Simulation summary

Formula  Space group  System  Method  Remark  Result
Tl₂Zr₆O  Fm3̄m, no. 225  -  HSE06  -  calculated least direct gap 0.22 eV; calculated band gap with spin-orbit coupling 0.13 eV
Ba3In4Bi4  Immm  (121) surface  RPBE  -  adsorption energy of whole CO2 in RPBE -0.22 eV
PtGe64  R-3m  (10-11) surface  PBEsol  -  surface energy 0.89 J/m²
L12 Cu3Ag  Pm-3m  (221) surface  r²SCAN  -  work function 4.46 eV
CrTeSe₄  P2/m, no. 10  -  vdW-DF-cx  -  energy of formation -0.23 eV per atom
Ir₃GdB₂  P6/mmm, no. 191  -  r²SCAN  -  density 15.55 g/cm³; energy above competing phases 15 meV/atom; cohesive energy 7.03 eV/atom; states at Fermi level 0.36 per eV per atom
YScSi2O7  C2  -  an optimally tuned hybrid (PBE-based, with a spin-orbit correction)  -  calculated excess of the least direct gap over the band gap, by the optimally tuned hybrid 0.00 eV
HoCrO4Cl  C2/m  -  r²SCAN+rVV10  -  volume 15.5 Å³ per atom
AlSrSi  P6̄m2, no. 187  -  r²SCAN+rVV10  -  volume 24.7 Å³ per atom
Ta18HgGe11  C2  -  r²SCAN  -  net moment 0.00 μB per atom
Ruddlesden-Popper Ba2PbO4  I4/mmm  ion: O, by: vacancy, directions: 1  a search for hops corrected in HSE06 (with a learned potential, which alone relaxed some or all structures)  here with no correction for the supercell's size  migration barrier for O by vacancies along the easiest path, by HSE06 0.28 eV
Al₅Cu₅Sm₂  Pmmm, no. 47  -  r²SCAN  33% if the elements aren't told apart  share of the equilibrium shape on its main form of face 23 %
GeSiSe₃  P2₁/c, no. 14  -  vdW-DF3-opt2  -  volume 25.2 Å³ per atom
CsUO3F  P21/m  -  r²SCAN  -  volume 19.1 Å³ per atom
Fe4Ni5  I4/mmm  -  r²SCAN  -  volume 11.2 Å³ per atom
BeCo₂Si  P4/mmm, no. 123  -  r²SCAN  -  largest atomic moment 0.43 μB; magnetisation 0.00 T; size of the spin polarisation at Fermi level 0.00 %; lead of parallel spins over the best other order -9 meV per magnetic atom